Calculated properties

r²SCAN+rVV10 predicts that Er1 I1 S1 in Pmmn has a ΔH_f of -2.07 eV per atom.
r²SCAN predicts that ZrN2 in I4/mcm has a ΔH_f of -0.95 eV per atom.